Calculated properties

## 3R-MoS2 (R3m), interstitial Co, with the pure elements as reservoirs
r²SCAN+rVV10 with HSE06 band edges results
remark: a lower state may be missing; not checked against measurements
formation energy with Fermi level in mid gap: 1.03 eV
most stable charge with Fermi level in mid gap: 1 e

## the reaction CHCHCHCHCH* → CHCHCCHCH* + H* on Ni(111)
harmonic transition-state theory on RPBE//rev-vdW-DF2 results
log10 of the forward rate constant in s⁻¹ (200 °C): 10.1
log10 of the forward rate constant in s⁻¹ (300 °C): 10.7
log10 of the forward rate constant in s⁻¹ (400 °C): 11.1
log10 of the backward rate constant in s⁻¹ (300 °C, per site at unit coverages): 8.4

## amorphous In-Ga-Zn oxide (In:Ga:Zn = 1:1:2), O atom (of a hydroxyl; neighbours Ga at 1.87 Å (which has 4 O), Zn at 1.93 Å (4 O); H at 1.012 Å; 1.01 Å from the defect) at interstitial H (charge +1; as a hydroxyl; nearest metals Zn at 2.3 Å, Ga at 2.4 Å, Ga at 2.7 Å, Zn at 2.9 Å and Zn at 3.1 Å), 1 eV broadening, energy scale calibrated to ZnO's measured peak
r²SCAN with half a core hole results
remark: not checked against measurements; a learned potential made the glass; includes a lasting rearrangement of the glass
peak cross-section of the O K-edge absorption (1st of 2 peaks): 1.04 Mb
peak cross-section of the O K-edge absorption (2nd of 2 peaks): 1.33 Mb

## YAG (Al5Y3O12), N substituting for O
r²SCAN with HSE06 band edges results
remark: the host's gap may be too narrow; this method missed its lab check
transition level above valence band (+1/0): 1.67 eV
transition level below conduction band (+1/0): 4.59 eV
transition level above valence band (0/-1): 2.85 eV
transition level below conduction band (0/-1): 3.41 eV